Simulation summary

MnFeZn4 in P4/mmm by hybrid DFT (HSE06) => calculated band gap 0.00 eV
LaBr2 in R3m, rhombohedral, +1.2% biaxial strain in the (0001) plane by DFT (LDA) => calculated band gap 0.00 eV